Formula & Symmetry & System & Functional & Remark & Minimum distance between the two ruthenium atoms [Å] \\
\hline
Mn$_7$RuN$_8$ & Fmmm & two dopants in close proximity & r2SCAN meta-GGA & not the ground state & 3.110 \\
Ti6RuSi11 & P1 & far pair & r2SCAN meta-GGA & - & 3.969 \\
Ti$_4$RuIr$_7$Al$_4$ & Amm2 & middle impurity pair & r2SCAN meta-GGA & - & 4.150 \\
Y7RuO12 & P1 & close pair & r2SCAN meta-GGA & - & 3.379 \\